Computed values

| Formula | Space group | System | Functional | Remark | Result |
|---|---|---|---|---|---|
| MgO₄Ru | Pnc2, #30 | - | DFT-r2SCAN | - | mean atomic volume 10.5 Å3/atom |
| AgGaY₂ | Fm3̄m, #225 | on the lattice of MgY2Ag | DFT-PBEsol | - | calculated VBM–CBM gap 0.00 eV |
| Fe2BiSbO8 | Immm | +2.4% uniaxial strain along [100] | DFT-PBEsol | - | mean atomic volume 11.2 Å3/atom |
| ordered Sn₀.₃₇₅Ge₀.₂₅Si₀.₃₇₅ | P3m1, #156 | at 1 GPa | DFT-HSE06 | - | mean atomic volume 25.6 Å3/atom |
| ordered Au₂AgZn₀.₅Cd₀.₅ | I4/mmm, #139 | - | AM05 | doubtful: it includes the strain energy of another functional's geometry | E_mix (ref. Au₂AgZn and Au₂AgCd, both P4/mmm) 22.18 meV per atom |
| InN₄Sc₂Y | I4̄m2, #119 | -0.8% biaxial strain in the (001) plane | MACE-MPA-0 (machine-learned potential) | - | strain energy per atom 1.878 meV per atom; mean in-plane normal stress in the tension-positive convention -2.999 GPa |
| MgTi2C | R3m | - | DFT (LDA) | - | D(E) averaged from about 0.2 eV below to about 0.2 eV above EF 0.724 states/eV per atom; mean Fermi speed 2.609 10⁵ m/s |
| AgCuZr₂ | P4/mmm, #123 | - | DFT-r2SCAN | - | mass per unit volume 8.014 g/cm³; mean nearest-neighbour distance 2.867 Å; unit-cell parameter a 2.993 Å; lattice parameter c 8.184 Å; mean distance d_avg of the 12 nearest atoms from the Cu site 2.881 Å |